Simulation summary

Within HISS, an O vacancy near the interface of monoclinic-phase HfO₂(001) on an amorphous SiO₂ layer (site 5.9 Å inside monoclinic HfO₂, counted from interface 1, coordinated to 3 Hf) (remark: one site in one model; shallow levels aren't counted) is found to have a q_stable at E_F = E_VBM of monoclinic HfO₂ of 2 e and an equilibrium charge state q for E_F at the monoclinic HfO₂ CBM of -2 e.